DFT results

Li3Fr2I2Br3 (C2/m, No. 12) | r²SCAN | mean nearest-neighbor distance dNN(I): 2.764 Å | mean nearest-neighbor distance dNN(Br): 2.487 Å